{"compound": "unpassivated Ag(111) surface", "system": "reaction ZnEt2 → ZnEt* + Et* (dissociative adsorption), 1.15 nm² cell", "method": "r2SCAN+rVV10", "Bader partial charge of the reacting silver atom at the transition state [e]": 0.06, "Bader partial charge of the reacting zinc atom at the transition state [e]": 0.57, "Bader partial charge of the reacting carbon atom at the transition state [e]": -0.18}